[Ba(C$_{4}$H$_{4}$O$_{6}$)(H$_{2}$O)$_{6}$](aq), distorted tricapped trigonal prismatic, singlet, ligand bound by 2 alcohol OH and 1 carboxyl O, protonated at coordinated alcohol O ×2; ligand, in any protonation state: L-tartrate / B3LYP-D4/C-PCM with no outer waters / highest harmonic frequency: 3850 cm^-1
amorphous In-Zn oxide (In:Zn = 1:5), Zn atom (bonded to 4 O; 2.82 Å from the defect) at an O vacancy holding one H (charge +1; as H on metal; the missing O was bonded to 1 In and 3 Zn; nearest metals Zn at 2.1 Å, Zn at 2.2 Å, Zn at 2.4 Å, In at 2.4 Å and Zn at 3.1 Å) / LAK on r2SCAN geometries (remark: such values missed their lab check; a learned potential made the glass; the sign means little, as η is near 1) / electric quadrupole interaction constant C_Q(⁶⁷Zn): 17.5 MHz
gallium zinc oxide (amorphous, 2 Ga per 1 Zn), Ga atom (bonded to 4 O at 1.80 to 1.86 Å), sample 4, generated by quenching, no defect introduced / r2SCAN with semicore states (remark: such values missed their lab check; a learned potential made the glass) / ⁷¹Ga quadrupolar coupling constant C_Q: -19.8 MHz
near-interface hydrogen interstitial in a-Al$_{2}$O$_{3}$/bixbyite-In$_{2}$O$_{3}$(001), 0.6 Å into the amorphous Al2O3 from interface 2, bonded to 1 O at charge +1, bonded to 2 Al at charge -1, Fermi level at the VBM of bixbyite In2O3, against H2 molecules / hybrid DFT (HSE06) (remark: one site in one model; not checked against measurements) / defect formation energy E$_{f}$ for q = +1: -3.46 eV / defect formation energy E$_{f}$ for q = 0: 2.41 eV
the aqueous conversion of [Bi(NH2OH)(OH)(H2O)6]²⁺ (distorted dodecahedral, singlet, ligand bound by 1 amine N, protonated at O on N) to [Bi(NH2OH)(OH)(H2O)4]²⁺ (octahedral, singlet, ligand bound by 1 O on N, protonated at amine N), balanced by liquid water; ligand, in any protonation state: hydroxylamine / LC-ωPBE-D3(BJ)/SMD//B3LYP-D4 with no outer waters (remark: not checked against measurements) / ΔG°(25 °C): -26.7 kJ/mol
freestanding (001)-oriented Hf$_{0.5}$Zr$_{0.5}$O$_{2}$ thin film 6 cation layers thick, cut from the ferroelectric orthorhombic Pca2_1 phase, c-axis polar, Hf and Zr planes alternating, (1×2) cell, 2 OH⁻ adsorbed at the positive polar face and 2 H⁺ at the negative polar face, 2 Sm substituted for Hf and 1 O vacancy in each 53 Å² cell, dopants in the first cation layer of the positive polar face / r2SCAN+rVV10 (remark: not checked against measurements; includes a lasting rearrangement of the host) / E$_{sol}$(Sm), bixbyite Sm$_{2}$O$_{3}$ consumed, monoclinic HfO$_{2}$ released: -0.537 eV per Sm
a shorted capacitor of wurtzite Al0.67Sc0.33N (0001) between W(110) electrodes, 8 cation planes thick, ordered alloy with zigzag chains of the rarer cation, bcc W strained to fit the film, abrupt single-domain model, with 1/3 N removed for each outermost cation at its top interface, polarized away from the top interface / r2SCAN+rVV10 (remark: not checked against measurements; includes any change in the interface's reconstruction) / energy change from the stoichiometric interface (relative to N2 at 0 K, uncorrected): 2.14 eV per N removed
diamond cubic Si (space group Fd-3m), S on Si's site next to Te on Si's site, net spin 1 μB at charge +1 and 0 μB at charge 0 / HISS (remark: depends on the cell's size; such values missed their lab check) / E$_{em}$^vert (e⁻ capture, initial q = +1): 0.06 eV / Franck-Condon photoionization energy for electron release from charge 0: 0.08 eV / classical (Franck-Condon) emission energy for radiative hole capture at charge 0: 1.34 eV / vertical excitation energy from the VBM to the defect level, initial charge state +1: 1.36 eV
Si$_{0.5}$Ge$_{0.5}$(100)-2×1 with one H saturating the dangling bond of each dimer atom, etch step (*Ge)2(*SiH)Ge• + HBr(g) → (*Ge)2(*SiH)GeBr + H(g) (the dangling bond taking Br from HBr), supercell cross-section 1.22 nm² / r2SCAN+rVV10 (remark: one random arrangement of the alloy) / ZPE correction to E$_{ads}$ (before reaction): 0 eV / vibrational zero-point energy of the separated products relative to that of the separated reactants: -0.14 eV
fluorinated rutile SnO2(110), with 9.3 F per nm², reaction Sn* + NMe3(g) → Sn(NMe3)* at a top Sn atom (originally bonded to 5 O and 1 F), 1.29 nm² cell / HSE06-D3(BJ)//r2SCAN+rVV10 (remark: not checked against measurements; a state may be metastable; sensitive to the slab's thickness) / reaction energy of the ligand uptake step: -0.33 eV
stack of two MoSSe monolayers with opposing dipoles (S-Mo-Se/Se-Mo-S) in the AbA BcB arrangement, 4 GPa pressure applied perpendicular to the layers, first letter is the lowest site, anion sites in capitals / rev-vdW-DF2 (remark: not checked against measurements) / calculated electronic band gap: 1.1 eV
second transition state in the aqueous cleavage of the Si-O bond of Si(OH)3-OH by acid hydrolysis with H3O⁺, 4 further explicit waters, etchant at 1 mol/L, associative path; at this point: Si-O breaks and 2 H transfers / B3LYP-D4/C-PCM / Si–O(leaving group) distance: 2.007 Å / modulus of the imaginary frequency ω$_{i}$: 528 cm^-1